Computed values

Hf5CN4 (space group R-3m) was studied in SevenNet-l3i5 (machine-learned potential), where its E_form equals -1.67 eV/atom.
Ti4C3N (space group R-3m, #166) was studied in DFT (PBE), where its E_form equals -1.13 eV/atom.
Within MACE-MPA-0 (machine-learned potential), AuLiGa (space group F-43m, #216) is found to have an E_form of -0.37 eV/atom.
Within DFT (LDA), Ti3Pt3Ge2Si (space group C222, #21) (remark: doubtful: it includes the strain energy of another functional's geometry) is found to have an E_form of -0.92 eV/atom.
ordered V2Ga0.5Al0.5B2 (space group Cmmm, #65) was studied in WC (remark: doubtful: it includes the strain energy of another functional's geometry), where its E_form equals -0.57 eV/atom.
HfNbN2 (space group Cm, #8) was studied in PET-MAD-S 1.6 (machine-learned potential), where its E_form equals -1.58 eV/atom.
Ta3SiGe4 (space group P-43m, #215) was studied in r²SCAN+SOC, where its E_form equals 0.85 eV/atom.
Within PET-OMAD-S (machine-learned potential), MgSnN2 (space group P3m1, #156) is found to have an E_form of -0.35 eV/atom.
ZnSiPAs (space group R3m, #160) was studied in PBEsol+D3(BJ) (remark: doubtful: it includes the strain energy of another functional's geometry), where its E_form equals -0.01 eV/atom.
Within DFT (LDA), LiO (space group P4_2/mmc, #131) is found to have an E_form of -1.41 eV/atom. Experimentally, Li2O2 (P63/mmc) has a formation enthalpy of -151.2 kcal/mol, or -1.639 eV/atom (298 K).
Within DFT (PBE), NiPtTe2 (space group P-3m1, #164) is found to have an E_form of -0.20 eV/atom.
Within WC, LuTeF (space group R-3m, #166) is found to have an E_form of -2.49 eV/atom.
CdZn2O3 (space group P6_3mc, #186) was studied in DFT (PBE), where its E_form equals -1.25 eV/atom.
PdAuSn8 (space group C222, #21) was studied in rev-vdW-DF2 (remark: doubtful: it includes the strain energy of another functional's geometry), where its E_form equals -0.20 eV/atom.
TiMo (space group Pm-3m, #221) was studied in DFT (LDA), where its E_form equals -0.09 eV/atom.
ZrNF (space group F-43m, #216) was studied in DFT (PBEsol), where its E_form equals -2.42 eV/atom.